{"formula": "Al₃Hf", "sg": "I4/mmm", "case": "randomly distributed substitutional Hf on Al sites, DO22 structure, 6.2 defects/100 lattice sites = 8% of Al positions", "xc": "r2SCAN on PBEsol geometries", "DOS at EF [states/(eV atom)]": 0.40}
{"formula": "CH₂NCH(ads) → CHNCH(ads) + H(ads) on Si-terminated tetragonal MoSi₂(112)", "xc": "harmonic transition-state theory on rev-vdW-DF2", "remark": "this method missed its lab check on barriers; the surface itself rearranges; the barrier may be too low, as DFT didn't follow the whole path", "base-10 logarithm of the forward reaction rate constant in s⁻¹ at 200 °C": 0.8, "base-10 logarithm of the forward reaction rate constant in s⁻¹ at 300 °C": 2.9, "base-10 logarithm of the forward reaction rate constant in s⁻¹ at 400 °C": 4.4, "base-10 logarithm of the per-site reverse rate constant in s⁻¹ at 300 °C and unit coverages": 5.1}
{"formula": "Ta", "sg": "Im-3m", "case": "vacancy-trapped carbon", "xc": "r2SCAN+rVV10 on rescaled r2SCAN geometries", "remark": "not checked against measurements", "log₁₀(N_vac/N_host) for a trapped C fraction of 0.5 at T = 100 °C": -7.0, "log₁₀(N_vac/N_host) for a trapped C fraction of 0.5 at T = 400 °C": -4.3, "log₁₀(N_vac/N_host) for a trapped C fraction of 0.5 at T = 800 °C": -3.0}
{"formula": "In segregant at the coincidence interface between Cu(111) and β-Si₃N₄(0001)", "case": "area per solute 0.50 nm², supercell with 9:1 surface cells, rotation angle 0°, in-plane strains in Si₃N₄ of -0.3% and -0.3%", "xc": "DFT-PBEsol", "remark": "not checked against measurements; an idealized interface, with no sites tried inside the Si3N4", "segregation energy at the most stable site, relative to a substitutional site in bulk Cu (negative = favorable segregation) [eV]": -0.43}
{"formula": "single Ti dopant replacing a host atom 2.2 Å under the W(110) surface", "xc": "r2SCAN+rVV10 on rescaled rev-vdW-DF2 geometries", "remark": "the same calculation in rev-vdW-DF2 missed its lab check on pure metals", "formation energy of substitutional Ti on the W site (referenced to the elemental solids) [eV]": -0.81, "segregation energy relative to the equivalent site 4.4 Å below the surface (negative if this site is favored) [eV]": 0.05}
{"formula": "gaseous CHFBr⁺", "case": "singlet, cation of: bromofluoromethyl radical", "xc": "ωB97X-D3(BJ)", "vibrational wavenumber in the harmonic approximation (mode 1 out of 6, lowest first) [cm-1]": 409, "vibrational wavenumber in the harmonic approximation (mode 2 out of 6, lowest first) [cm-1]": 852, "vibrational wavenumber in the harmonic approximation (mode 3 out of 6, lowest first) [cm-1]": 958, "vibrational wavenumber in the harmonic approximation (mode 4 out of 6, lowest first) [cm-1]": 1336, "vibrational wavenumber in the harmonic approximation (mode 5 out of 6, lowest first) [cm-1]": 1475, "vibrational wavenumber in the harmonic approximation (mode 6 out of 6, lowest first) [cm-1]": 3163}
{"formula": "β-Si3N4", "sg": "P63/m", "case": "interstitial Fe, charge 0, spin 1, about S6 symmetry, nucleus: Si with 4 N at 1.73 to 1.74 Å, 5.76 Å from the atom with the most spin, mean of 6 alike", "xc": "DFT-HSE06", "atomic spin population (Voronoi partitioning) [electrons]": -0.001}
{"formula": "a-InGaZnO (In:Ga:Zn = 5:1:3)", "case": "O atom (bonded to 3 In and 1 Zn; 3.17 Å from the defect) at an O vacancy holding two H (charge +2; as one H on metal and a hydroxyl; the missing O was bonded to 3 In and 1 Zn; nearest metals In at 2.0 Å, In at 2.5 Å, In at 2.6 Å, Zn at 2.6 Å and In at 3.6 Å)", "xc": "HSE06 on r2SCAN geometries", "remark": "such values missed their lab check; a learned potential made the glass", "nuclear quadrupole coupling constant C_Q of ¹⁷O [MHz]": 2.21}
{"formula": "Si₀.₅Ge₀.₅(100)-(2×1):H with one H per dimer atom", "case": "surface Si atom (bonded to 3 Ge, and to O of the adsorbate; level with the adsorbate-free surface's top heavy atom) beside reacted acetone (turned into C3H7O (with H from the slab, on Si)), surface coverage 0.82 nm⁻²", "xc": "r2SCAN ΔSCF on r2SCAN+rVV10 geometries", "remark": "one random arrangement of the alloy; other products may be lower", "Si 2p3/2 core ionization energy (relative to the vacuum level of the surface with no adsorbate, calibrated using one experimental peak) [eV]": 104.73, "Si 2p3/2 CLS relative to the substrate component [eV]": 0.78, "initial-state component of the Si 2p3/2 binding energy shift with respect to the substrate line [eV]": 0.46, "core-hole screening contribution to the Si 2p3/2 BE shift relative to the substrate signal [eV]": 0.32}
{"formula": "the gas-phase dissociative electron attachment e⁻ + tBuSH → StBu + H⁻", "case": "parent molecule: tert-butanethiol", "xc": "ωB97M-V//ωB97X-D3(BJ)", "remark": "not checked against measurements", "0 K thermochemical threshold energy [eV]": 2.97}
{"formula": "m-HfO₂", "case": "Ag-for-Hf substitution, global-minimum configuration found for each charge state", "xc": "DFT-HSE06", "remark": "the supercell may bias an open shell's anisotropy; not checked against measurements", "slope of defect formation energy vs. (001) biaxial tensile strain, charge state -2, Fermi level at VBM [meV/%]": -239, "dE_f/dε (uniaxial stress ∥ [100], tensile ε > 0, q = -2, EF = E_VBM) [meV/%]": -97}
{"formula": "the reaction Al(N(CH3)2)Cl* → Al(N(CH3)2)* + Cl* on Al-terminated γ-TiAl(110)", "xc": "RPBE//rev-vdW-DF2", "remark": "this method puts whole depositions too far uphill", "reaction energy relative to isolated adsorbed species, without coadsorbate interactions [eV]": 0.84}
{"formula": "amorphous In-Ga-Zn oxide (In:Ga:Zn = 4:2:3)", "case": "In atom (bonded to 5 O; to 6 O without the defect; 2.56 Å from the defect) at an O vacancy (charge 0; the missing O was bonded to 3 In and 1 Zn; nearest metals Zn at 1.8 Å, In at 2.1 Å, In at 2.6 Å, In at 2.7 Å and Ga at 3.1 Å)", "xc": "DFT-r2SCAN", "remark": "not checked against measurements; a learned potential made the glass; with the core hole its sign may differ", "initial-state In 1s core-level binding energy shift relative to the In average in the defect-free film [eV]": 0.10, "initial-state In 1s core-level binding energy shift relative to the same atom in the defect-free structure [eV]": 0.30}
{"formula": "amorphous InGaZnO₄ with a low mass density of 5.24 g cm⁻³", "case": "O atom (bonded to 1 In, 1 Ga and 1 Zn; 3.71 Å from the defect) at an O vacancy holding one H (charge +1; as H on metal; the missing O was bonded to 1 In, 1 Ga and 1 Zn; nearest metals In at 2.1 Å, Zn at 2.4 Å, Ga at 3.3 Å, In at 3.5 Å and Zn at 3.7 Å)", "xc": "DFT-r2SCAN", "remark": "not checked against measurements; a learned potential made the glass; includes a lasting rearrangement of the glass; without the cell's charged background, about 0.2 eV higher per unit of positive charge; with the core hole its sign may differ", "initial-state O 1s core-level binding energy shift relative to the O average in the defect-free film [eV]": 0.08, "initial-state O 1s core-level binding energy shift relative to the same atom in the defect-free structure [eV]": 0.02}
{"formula": "gas-phase dissociative electron attachment e⁻ + PH(iPr) → P(iPr) + H⁻", "xc": "CCSD(T)//ωB97X-D3(BJ)", "remark": "not checked against measurements", "0 K thermochemical threshold energy [eV]": 2.48}
{"formula": "SiO2 on Si(110)", "case": "O atom (bonded to 2 Si at 1.64 to 1.67 Å with an angle of 120°; 1.5 Å from the defect's centre; 0.2 Å into the Si from the interface) at a Si vacancy (charge -1; spin moment 1 μB; 1.0 Å into the Si from the interface) in a stack", "xc": "PBEsol ΔSCF on HSE06 geometries", "remark": "atoms' shifts narrowly missed their lab check; one small model of the interface; the mean of any spin-split line; includes this model's interface dipole", "O 1s BE shift (reference: mean peak position inside the amorphous SiO₂, defect absent) [eV]": -1.34}
{"formula": "SrTl", "sg": "Pm-3m", "case": "geometry optimized at the r²SCAN level", "xc": "PBEsol + Boltzmann transport with a constant relaxation time", "remark": "the same calculation in r2SCAN missed its lab check on Hall coefficients for a constant mean free path", "low-field Hall coefficient R0 at T = 295 K [×10⁻¹⁰ m³/C]": 0.274}
{"formula": "3C-SiC", "case": "Ba-for-Si substitution", "xc": "r2SCAN with HSE06 band edges", "zero-phonon line (ZPL) for electron capture at q = +2 [eV]": 1.25, "Franck–Condon shift for electron capture at charge +2 [eV]": 0.41, "mean phonon energy ħω for electron capture at q = +2 [meV]": 67, "lower bound to the Huang-Rhys S factor for electron capture at a centre in charge state +2": 6.1, "classical electron capture barrier for charge state +2 [eV]": 0.43, "300 K emission peak width (FWHM) for capture of a CBM electron by the +2 charge state [eV]": 0.42}
{"formula": "acid dissociation [Ga(C₆H₄O₂)(H₂O)₄]⁺ ⇌ [Ga(C₆H₄O₂)(OH)(H₂O)₃] + H⁺ in water", "case": "ligand, in any protonation state: catecholate", "xc": "DLPNO-CCSD(T)/CBS//B3LYP-D4 plus ωB97M-V/SMD solvation with no outer waters and a literature proton hydration energy", "remark": "the same calculation in ωB97M-V/SMD missed its lab check; the method's mean absolute error on like measurements is 4.4 log units", "pK_a at 25 °C": 1.9}
{"formula": "gaseous TaCl3(NMe2)⁻", "case": "singlet, anion of: trichloro(dimethylamido)tantalum", "xc": "ωB97X-D3(BJ)", "remark": "a ground state's spin is unsure", "energy of zero-point vibrations [eV]": 2.302}
{"formula": "decomposition of adsorbed CNH₂ to adsorbed NH₂ and adsorbed atomic carbon on the Rh(111) surface", "xc": "harmonic transition-state theory on RPBE//rev-vdW-DF2", "base-10 logarithm of the forward reaction rate constant in s⁻¹ at 200 °C": -7.4, "base-10 logarithm of the forward reaction rate constant in s⁻¹ at 300 °C": -3.9, "base-10 logarithm of the forward reaction rate constant in s⁻¹ at 400 °C": -1.5, "base-10 logarithm of the per-site reverse rate constant in s⁻¹ at 300 °C and unit coverages": 1.9}
{"formula": "90° H-T (head-to-tail) DW with wall plane (101) in ZrO₂ (Pca2_1, No. 29)", "case": "a twin that exchanges a and c, by the operation (c,-b,a)", "xc": "r2SCAN+rVV10", "mean bond distance around Zr atoms in the domain interior [Å]": 2.160, "mean Zr bond length at the domain wall [Å]": 2.166, "mean bond length lav of Zr at the top of the barrier to domain-wall motion [Å]": 2.172}
{"formula": "gas-phase dissociation Pt(acac) → Pt + acac", "case": "acac: acetylacetonato", "xc": "r2SCAN-D4//ωB97X-D3(BJ)", "remark": "not checked against measurements; a ground state's spin is unsure", "energy required to break the bond at T = 0 K [eV]": 3.11}
{"formula": "interstitial Y in amorphous TaN", "case": "seeded in the largest open-volume sites and relaxed, site-averaged", "xc": "PBEsol on r2SCAN geometries", "remark": "not checked against measurements; a learned potential made the glass", "E_sol vs. bulk Y [eV]": -1.52}
{"formula": "(01-12) InF₃ surface", "case": "ligand transfer F* + HCl → Cl* + HF, which hands Cl to a top In atom (originally bonded to 6 F), periodic surface cell, 1.17 nm² in area", "xc": "transition-state theory on rev-vdW-DF2//r2SCAN+rVV10", "remark": "r2SCAN+rVV10 missed its lab check on barriers", "log10 of the gas-surface reaction rate per open site in s⁻¹ at 1 Torr and 350 °C, gas phase as the initial state": 4.6, "log10 k (k in s⁻¹) at 150 °C, starting from the adsorbed state": 11.9, "log10 k (k in s⁻¹) at 250 °C, starting from the adsorbed state": 12.0, "log10 k (k in s⁻¹) at 350 °C, starting from the adsorbed state": 12.1}
{"formula": "4H-SiC (P63mc) with Te on 2.08% of the Si sites (1.0×10²¹ cm⁻³)", "case": "periodic array of neutral dopants, site beside 4 C (hexagonal), at the undoped r2SCAN lattice, site symmetry 3m, no spin-orbit coupling", "xc": "LAK on r2SCAN geometries", "remark": "not checked against measurements; another form is close in energy, and other methods may prefer it; the conduction band edge is ill-defined", "conduction band edge shift ΔEc on doping (lowest split level) [eV]": -1.284, "spectral weight of the lowest CBM-derived level [%]": 10, "change in energy on doping of the second-lowest level arising from the conduction band edge splitting [eV]": -0.061, "spectral weight of the second-lowest sublevel of the split CBM [%]": 64, "energy shift upon doping of the third-lowest level of the split conduction band minimum [eV]": 0.039, "spectral weight of the third-lowest level into which the conduction band edge splits [%]": 18}
{"formula": "aluminum-doped HfO₂, monoclinic P21/c polymorph, 12.5% cation-site substitution, 3.12% of O sites vacant as compensation", "case": "epitaxial constraint: polar phase (111), biaxial strain -2%, orientation of lowest energy for this phase, 1 SQS, Hf₂₈Al₄O₆₂", "xc": "DFT-r2SCAN", "remark": "not checked against measurements", "pseudocubic lattice parameter, shortest axis [Å]": 5.029, "intermediate pseudocubic lattice constant [Å]": 5.100, "longest pseudocubic axis [Å]": 5.323}
{"formula": "ferroelectric Pca2_1 Hf₀.₅Zr₀.₅O₂(001) film sandwiched between W(110) electrodes under short-circuit conditions", "case": "sharp-interface monodomain model, 10 cation planes, ordered alloy supercell, W (bcc, Im-3m) strained to the film's in-plane cell, cubic fluorite reference for P", "xc": "r2SCAN+rVV10", "remark": "the same calculation in HSE06 missed its lab check", "electron barrier Φe at the interface with negative bound polarization charge [eV]": 1.55, "electron SBH at the interface on the head side of the polarization vector [eV]": 1.92, "hole injection barrier at the electrode from which the polarization points away [eV]": 3.06, "hole Schottky barrier height with polarization pointing toward the interface [eV]": 2.68}
{"formula": "amorphous Ga-Zn-O with Ga:Zn = 5:1", "case": "O atom (bonded to 2 Ga; 2.78 Å from the defect) at an O vacancy holding two H (charge +2; as one H on metal and a hydroxyl; the missing O was bonded to 3 Ga; nearest metals Ga at 1.8 Å, Ga at 1.9 Å, Ga at 2.2 Å, Ga at 3.4 Å and Ga at 3.7 Å)", "xc": "LAK on r2SCAN geometries", "remark": "such values missed their lab check; a learned potential made the glass", "nuclear quadrupole coupling constant C_Q of ¹⁷O [MHz]": -5.08}
{"formula": "gas-phase reaction SiCl(CH3)3 + Si(NH2)3 → Si(CH3)3 + SiCl(NH2)3", "case": "second reactant: a molecular model of a K centre, which is a threefold Si with an unpaired electron; surface modeled: silicon nitride", "xc": "transition-state theory with Eckart tunneling on ωB97M-V//ωB97X-D3(BJ)", "remark": "not checked against measurements", "log10 of the high-pressure-limit rate constant (cm³ molecule⁻¹ s⁻¹) at 100 °C": -23.5, "log10 of the high-pressure-limit rate constant (cm³ molecule⁻¹ s⁻¹) at 200 °C": -21.7, "log10 of the high-pressure-limit rate constant (cm³ molecule⁻¹ s⁻¹) at 300 °C": -20.6, "log10 of the high-pressure-limit rate constant (cm³ molecule⁻¹ s⁻¹) at 400 °C": -19.8}
{"formula": "gaseous WO2I2", "case": "name: diiododioxotungsten", "xc": "ωB97X-D3(BJ)", "central atom–ligand distance d(W–O) [Å]": 1.688, "central atom–ligand distance d(W–I) [Å]": 2.577, "angle subtended at W by two I atoms [deg]": 113, "I–W–O interatomic angle [deg]": 109, "angle subtended at W by two O atoms [deg]": 107}
{"formula": "Ru", "sg": "P63/mmc", "case": "C trapped at a vacancy, vacancies in equilibrium, under 1 bar each of CH4 and H2, if no compound forms", "xc": "PBEsol on rescaled r2SCAN geometries", "remark": "not checked against measurements", "log10 of the carbon solubility (atoms per host atom) at 100 °C": -55.5, "log10 of the carbon solubility (atoms per host atom) at 400 °C": -28.0, "log10 of the carbon solubility (atoms per host atom) at 800 °C": -15.1}